Computed values

compound	symmetry	case	theory	result
Al2GaSb3	R3	-	optB88-vdW	calculated Eg (direct) 0.345 eV
monoclinic Na2In2OSe3	#5	-	DFT-PBEsol	E_f -1.0 eV/atom
SnGe2Si5	Pmm2	-3.6% biaxial strain in the (100) plane	GFN1-xTB (tight binding)	strain energy 24.65 meV atom⁻¹; mean in-plane normal stress in the tension-positive convention -4.329 GPa
LaTi2PdRh	I4mm	-	MACE-MPA-0 (machine-learned potential)	E_f -0.6 eV/atom